Calculated properties

* alpha-rhombohedral B, neutral He interstitial defect, calculated in a cell of 48 atoms: r²SCAN largest shift of a host atom 0.049 Å
* RbNiCl3 in P63/mmc, neutral Ni interstitial, 30-atom cell: PBE largest shift of a host atom 1.210 Å
* 1T-TiSe2 in P-3m1, neutral O interstitial, 27-atom cell: PBE+D3(BJ) largest shift of a host atom 0.889 Å
* Li4SiO4 in P-1, neutral O vacancy (site 3 of 4), 54-atom cell: PBE largest shift of a host atom 0.158 Å
* HfSnSe4 in P-3m1, neutral F interstitial, 24-atom cell: PBE+D3(BJ) largest shift of a host atom 0.514 Å
* rhombohedral Al₇As₄Sb₃ in R3m, neutral interstitial As, calculated in a cell of 42 atoms: PBEsol largest shift of a host atom 1.151 Å
* trigonal SSe₇W₄ in P3m1, neutral interstitial S, calculated in a cell of 36 atoms: PBE+D3(BJ) largest shift of a host atom 1.459 Å
* tetragonal FNTi in I4₁md, neutral interstitial F, calculated in a cell of 30 atoms: PBEsol largest shift of a host atom 1.273 Å
* hexagonal Nb₃S₄ in P6₃/m, neutral C interstitial defect, calculated in a cell of 28 atoms: PBE largest shift of a host atom 0.925 Å
* rhombohedral InKS₂ in R-3m, neutral F interstitial defect, calculated in a cell of 28 atoms: PBE largest shift of a host atom 0.355 Å
* orthorhombic F₄HgMg in Cmmm, neutral Li interstitial defect, 24-atom supercell at -0.8% (100) epitaxial strain, {110} in tetragonal indexing: PBE largest shift of a host atom 0.426 Å
* rhombohedral CNZr₃ in R3c, neutral O interstitial defect, calculated in a cell of 30 atoms: PBE largest shift of a host atom 0.110 Å
* face-centered cubic Pt, neutral H interstitial defect, calculated in a cell of 27 atoms: PBEsol largest shift of a host atom 0.035 Å
* rhombohedral Al₂AsSb in R3m, neutral O interstitial defect, calculated in a cell of 28 atoms: PBEsol largest shift of a host atom 0.576 Å
* GaBNSb in R3m, neutral H interstitial, 28-atom cell: rev-vdW-DF2 largest shift of a host atom 0.570 Å
* trigonal AlIn₃Sb₄ in P3m1, neutral interstitial Al, calculated in a cell of 32 atoms: PBEsol largest shift of a host atom 2.882 Å
* triclinic Ba₄Cu₂O₃S₃ in P1, neutral F interstitial defect, calculated in a cell of 36 atoms: PBE largest shift of a host atom 0.344 Å
* TlTi5Se8 in C2/m, neutral Tl interstitial, 28-atom cell: PBE largest shift of a host atom 1.388 Å
* Ruddlesden-Popper MnO₄Sr₂, neutral interstitial O, calculated in a cell of 28 atoms: PBEsol largest shift of a host atom 0.312 Å
* hexagonal MoS₂Se₂V in P-6m2, neutral H interstitial defect, calculated in a cell of 24 atoms: PBE+D3(BJ) largest shift of a host atom 0.208 Å
* orthorhombic GaIn₂N₃ in Imm2, neutral H interstitial defect, calculated in a cell of 30 atoms: PBEsol largest shift of a host atom 0.566 Å
* orthorhombic CdNa₂O₄Si in C222₁, neutral O vacancy (site 2 of 2), calculated in a cell of 32 atoms: r²SCAN largest shift of a host atom 0.478 Å
* trigonal AlGaN₂ in P3m1, neutral H interstitial defect, calculated in a cell of 36 atoms: PBEsol largest shift of a host atom 0.481 Å
* cubic Ca₃I₃P in I4₁32, neutral Cu interstitial defect, calculated in a cell of 28 atoms: r²SCAN largest shift of a host atom 0.367 Å
* osbornite (NTi), neutral O interstitial defect, calculated in a cell of 32 atoms: PBE largest shift of a host atom 0.302 Å
* orthorhombic GeSi₃ in Pmm2, neutral interstitial Si, +1% equibiaxial strain in (100) ∥ cubic {110}, supercell size: 32 atoms: PBEsol (remark: doubtful: the result may have an error that comes from the set-up or the analysis) largest shift of a host atom 2.317 Å
* α-PbO2-type H₂Mg, neutral Li interstitial defect, calculated in a cell of 24 atoms: r²SCAN largest shift of a host atom 0.254 Å
* β-N₄Sn₃, neutral Cu interstitial defect, calculated in a cell of 28 atoms: PBE largest shift of a host atom 0.682 Å
* rhombohedral Mg₆S₇Zn in R-3m, neutral H interstitial defect, calculated in a cell of 42 atoms: PBE largest shift of a host atom 0.331 Å
* CuAu-ordered InAlAs2 in P-4m2, neutral Li interstitial, 32-atom cell: PBE largest shift of a host atom 0.065 Å
* tetragonal O₂Sn in P4₂/nmc, neutral F interstitial defect, calculated in a cell of 24 atoms: PBE largest shift of a host atom 0.324 Å
* hexagonal NZr in P6₃/mmc, neutral O interstitial defect, calculated in a cell of 36 atoms: PBEsol largest shift of a host atom 0.264 Å